First-principles data

4H-carborundum, B-on-C substitution complexed with a Be-on-Si substitution, 4H polytype, charge 0, spin 1/2, on the hexagonal site of Si and the quasi-cubic site of C, about Cs symmetry, nucleus: Si with 3 C at 1.87 to 1.90 Å and 1 B at 1.93 Å, 1.93 Å from the atom with the most spin by HSE06 (remark: this charge is never the stable one; probably depends on the cell's size; the isotropic part lacks core polarization) -> isotropic ²⁹Si hyperfine coupling a 10.4 MHz, axial ²⁹Si hyperfine coupling b (A∥ = a + 2b) 0.32 MHz
beta-Si3N4 (P63/m), vanadium (V, which isn't a vacancy) on Si's site, charge -2, spin 3/2, about Cs symmetry, nucleus: Si with 4 N at 1.63 to 1.76 Å, 2.95 Å from the atom with the most spin, mean of 2 alike by HSE06 (remark: the isotropic part lacks core polarization) -> isotropic ²⁹Si hyperfine coupling a -7.25 MHz, axial ²⁹Si hyperfine coupling b (A∥ = a + 2b) 0.65 MHz
zircon-type hafnium(IV) silicate, P-on-Si substitution complexed with a vacancy on the O sublattice, charge 0, spin 1/2, about Cs symmetry, nucleus: Si with 4 O at 1.62 to 1.63 Å, 3.59 Å from the atom with the most spin by r2SCAN on HSE06 geometries (remark: this charge is never the stable one; the isotropic part lacks core polarization) -> isotropic ²⁹Si hyperfine coupling a -40.0 MHz, axial ²⁹Si hyperfine coupling b (A∥ = a + 2b) -1.14 MHz
elemental silicon, substitutional Se atom complexed with a Cl interstitial defect, charge 0, spin 1/2, about Cs symmetry, nucleus: Si with 4 Si at 2.36 to 2.37 Å, 5.84 Å from the atom with the most spin, mean of 2 alike by r2SCAN on HSE06 geometries (remark: probably depends on the cell's size; sensitive to the k-mesh; the isotropic part lacks core polarization) -> isotropic ²⁹Si hyperfine coupling a -20.1 MHz, axial ²⁹Si hyperfine coupling b (A∥ = a + 2b) -0.22 MHz
ferroelectric orthorhombic hafnium(IV) oxide, N-on-O substitution complexed with a Si-on-Hf substitution, charge 0, spin 1/2, on the O site with 3 Hf at a mean 2.10 Å, about C1 symmetry, nucleus: Si with 4 O at 1.69 to 1.97 Å and 1 N at 1.83 Å, part of the defect, 1.83 Å from the atom with the most spin by PBEsol on HSE06 geometries (remark: this charge is never the stable one; the electron may be partly the host's own; the isotropic part lacks core polarization) -> isotropic ²⁹Si hyperfine coupling a 38.9 MHz, axial ²⁹Si hyperfine coupling b (A∥ = a + 2b) 0.83 MHz
α-quartz silicon(IV) oxide, Ga-on-Si substitution complexed with a Mg-on-Si substitution, charge 0, spin 1/2, about C1 symmetry, nucleus: Si with 4 O at 1.58 to 1.72 Å, 2.42 Å from the atom with the most spin by PBEsol on HSE06 geometries (remark: the isotropic part lacks core polarization) -> isotropic ²⁹Si hyperfine coupling a 12.9 MHz, axial ²⁹Si hyperfine coupling b (A∥ = a + 2b) -0.62 MHz
zinc-blende SiGe (F-43m), Tc-on-Si substitution, an ordered alloy, charge 0, spin 1/2, about D2d symmetry, nucleus: Si with 4 Ge at 2.40 to 2.41 Å, 3.93 Å from the atom with the most spin, mean of 8 alike by PBEsol on HSE06 geometries (remark: another electronic state than HSE06's; not a gapped ground state in this method; the isotropic part lacks core polarization) -> isotropic ²⁹Si hyperfine coupling a -0.46 MHz, axial ²⁹Si hyperfine coupling b (A∥ = a + 2b) -0.16 MHz
rutile germanium(IV) oxide, N-on-O substitution complexed with a Si-on-Ge substitution, charge 0, spin 1/2, about C2v symmetry, nucleus: Si with 5 O at 1.80 to 1.81 Å and 1 N at 1.89 Å, part of the defect, 1.89 Å from the atom with the most spin by PBEsol on HSE06 geometries (remark: the isotropic part lacks core polarization) -> isotropic ²⁹Si hyperfine coupling a 25.1 MHz, axial ²⁹Si hyperfine coupling b (A∥ = a + 2b) 0.01 MHz
sinoite (disilicon dinitride oxide), Cr-on-Si substitution, charge -2, spin 2, about C1 symmetry, nucleus: Si with 1 O at 1.65 Å and 3 N at 1.65 to 1.76 Å, 3.03 Å from the atom with the most spin by DD-PBE0 on HSE06 geometries (remark: the isotropic part lacks core polarization) -> isotropic ²⁹Si hyperfine coupling a -5.14 MHz, axial ²⁹Si hyperfine coupling b (A∥ = a + 2b) -0.49 MHz